First-principles data

[r2SCAN linear response] Li3FeN2 [Ia-3, cubic], transition: Néel: mean-field Néel temperature by linear response = 2137 K, Curie-Weiss temperature by linear response = -1861 K
[r2SCAN linear response] Mn2N3 [P-3m1], transition: Néel: mean-field Néel temperature by linear response = 668 K
[r2SCAN linear response] TlMg2OsO6 [C2, monoclinic], transition: Néel: mean-field Néel temperature by linear response = 268 K, Curie-Weiss temperature by linear response = -395 K, magnon bandwidth by linear response = 60 meV, magnon speed by linear response = 39.2 km/s
[r2SCAN linear response] Mn2Ir [I4/mmm], transition: Néel: mean-field Néel temperature by linear response = 1467 K, Curie-Weiss temperature by linear response = -1618 K, magnon bandwidth by linear response = 314 meV, magnon speed by linear response = 65.2 km/s
[r2SCAN linear response] K3Ta2TcO8F [Cmmm, orthorhombic], transition: Néel: mean-field Néel temperature by linear response = 1334 K, Curie-Weiss temperature by linear response = -1266 K, magnon bandwidth by linear response = 289 meV, magnon speed by linear response = 136.0 km/s
[r2SCAN+U linear response] infinite-layer CaCuO2, transition: Néel: mean-field Néel temperature by linear response = 500 K, Curie-Weiss temperature by linear response = -413 K, magnon bandwidth by linear response = 501 meV, magnon speed by linear response = 166.2 km/s
[r2SCAN linear response] BaMn2N2 [Pnma, orthorhombic], transition: Néel: mean-field Néel temperature by linear response = 2236 K, Curie-Weiss temperature by linear response = -3603 K, magnon bandwidth by linear response = 310 meV, magnon speed by linear response = 81.2 km/s
[r2SCAN+U linear response] Fe2O3 [Pmma, orthorhombic], transition: Néel: mean-field Néel temperature by linear response = 1122 K, Curie-Weiss temperature by linear response = -1003 K; vs experiment: Fe2O3 (hematite, R-3c): Curie-Weiss temperature = -2000 K
[r2SCAN linear response] CsMn4AsS3 [Cmcm, orthorhombic], transition: Néel: mean-field Néel temperature by linear response = 1210 K, Curie-Weiss temperature by linear response = -2112 K, magnon bandwidth by linear response = 134 meV, magnon speed by linear response = 39.4 km/s
[r2SCAN linear response] Mn2Cu [I4/mmm, tetragonal], transition: Néel: mean-field Néel temperature by linear response = 1951 K, Curie-Weiss temperature by linear response = -2170 K, magnon bandwidth by linear response = 264 meV, magnon speed by linear response = 84.7 km/s